amorphous InGaZnO<sub>4</sub> quenched at 3 K/ps, O atom (bonded to 1 In, 1 Ga and 2 Zn at 2.00 to 2.36 Å), defect-free, melt-quenched sample 3 by HSE06 on r²SCAN geometries (remark: such values missed their lab check; a learned potential made the glass) → ¹⁷O quadrupolar coupling constant C_Q 2.45 MHz